[PBEsol ΔSCF on r2SCAN+rVV10 geometries] non-crystalline SiO2 carrying 4.1 OH per nm² of surface, C atom (in a molecule with no bond to the surface; bonded to 3 H and C; one of 3 alike) of intact adsorbed tBuNH2, surface coverage 0.69 nm⁻² (remark: its lab check passed, but had no case like this; one small patch, and a learned potential made the glass; the surface is metastable, as it has a lower form; at best metastable, as a reacted form is lower): C 1s binding energy (referenced to the vacuum level of the adsorbate-free surface, calibrated to one measured line) = 290.01 eV